Calculated properties

Calculations on Bi substituting for Zr in Zn4ZrSb2As2 (P4/mmm) (1 in 4) with PBEsol yield a density of states within about 0.4 eV of the Fermi energy of 0.263 states/eV per atom. Calculations on a neutral Te interstitial in HfPtSe2Te2 (P3m1) (24-atom cell) with r²SCAN+D3(BJ) yield a density of states within about 0.4 eV of the Fermi energy of 0.309 states/eV per atom. With WC, we obtain for tetragonal Ag1 In1 Se2 (P4/nmm, #129) a density of states within about 0.4 eV of the Fermi energy of 0.304 states/eV per atom. With LDA, we obtain for Ga substituting for Si (6-fold site) in IrPtSi2 (P21/m) (25% Ga) a density of states within about 0.4 eV of the Fermi energy of 0.253 states/eV per atom. With rSCAN, we obtain for As incorporated on the S sublattice (site 3 of 3) in trigonal Nb1 S3 Te1 W1 (P3m1, #156) (16.7% As-doped) (remark: doubtful) a density of states within about 0.4 eV of the Fermi energy of 0.645 states/eV per atom. Calculations on orthorhombic As2 Pd1 Pt1 Sr1 (Cmme, #67) with SCAN yield a density of states within about 0.4 eV of the Fermi energy of 0.471 states/eV per atom. With r²SCAN, we obtain for orthorhombic Ag2 Al2 Cu1 (Immm, #71) a density of states within about 0.4 eV of the Fermi energy of 0.298 states/eV per atom. With PBEsol, we obtain for monoclinic Co1 Ni2 Pt1 Si4 (P2₁/m, #11) a density of states within about 0.4 eV of the Fermi energy of 0.305 states/eV per atom. With LDA, we obtain for monoclinic Co3 Ni1 Si8 (C2/m, #12) a density of states within about 0.4 eV of the Fermi energy of 0.262 states/eV per atom. Calculations on C incorporated on the N sublattice in hexagonal Hf1 N2 W1 (P-6m2, #187) (substituted fraction x = 1/18) with PBEsol yield a density of states within about 0.4 eV of the Fermi energy of 0.341 states/eV per atom. With r²SCAN, we obtain for L12 TaCo₃ a density of states within about 0.4 eV of the Fermi energy of 0.828 states/eV per atom. With PBEsol, we obtain for Ga incorporated on the Sn sublattice (site 2 of 2) in orthorhombic Ag5 In1 Sn2 (Pmm2, #25) (25% Ga-doped) a density of states within about 0.4 eV of the Fermi energy of 0.310 states/eV per atom. With PBEsol, we obtain for orthorhombic Si2 Ta1 (Fddd, #70) a density of states within about 0.4 eV of the Fermi energy of 0.300 states/eV per atom. Calculations on MnCoSn2O6 (R3) with PBEsol (remark: not the ground state; doubtful: the average over energy may be far from the value at the Fermi level itself, and can even change the other way) yield a density of states within about 0.4 eV of the Fermi energy of 0.382 states/eV per atom and a spin polarization near the Fermi level of -35.41 %. With optB86b-vdW, we obtain for Hf2CO (R-3m) a density of states within about 0.4 eV of the Fermi energy of 0.272 states/eV per atom. With r²SCAN+SOC, we obtain for a neutral Ti antisite on the Nb site in rhombohedral Al2 Nb1 Ru4 Ti1 (R-3m, #166) (32-atom host supercell) (remark: doubtful) a density of states within about 0.4 eV of the Fermi energy of 0.523 states/eV per atom. Calculations on monoclinic C5 W6 (C2/m, #12) with r²SCAN yield a density of states within about 0.4 eV of the Fermi energy of 0.322 states/eV per atom. Calculations on a Pt substitutional in fcc Pd (substituted fraction x = 1/27) with r²SCAN (remark: doubtful) yield a density of states within about 0.4 eV of the Fermi energy of 1.505 states/eV per atom. Calculations on trigonal N1 Nb1 Ta1 (P31m, #157) with PBEsol yield a density of states within about 0.4 eV of the Fermi energy of 0.400 states/eV per atom. Calculations on hexagonal Ba6 K1 Rb1 (P-6m2, #187) with PBE yield a density of states within about 0.4 eV of the Fermi energy of 1.648 states/eV per atom. Calculations on Ag incorporated on the Co sublattice in rhombohedral Co1 Ni1 Si4 (R-3m, #166) (substituted fraction x = 1/4) with PBE yield a density of states within about 0.4 eV of the Fermi energy of 0.252 states/eV per atom. Calculations on O incorporated on the N sublattice in rhombohedral Mg1 N1 Se3 (R-3, #148) (25% O-doped) with r²SCAN+rVV10 yield a density of states within about 0.4 eV of the Fermi energy of 0.187 states/eV per atom. Calculations on L11 NiCu (R-3m) with WC (remark: doubtful) yield a density of states within about 0.4 eV of the Fermi energy of 0.917 states/eV per atom. Calculations on cubic In4 N1 Sb3 (P-43m, #215) with PBE (remark: doubtful) yield a density of states within about 0.4 eV of the Fermi energy of 0.361 states/eV per atom.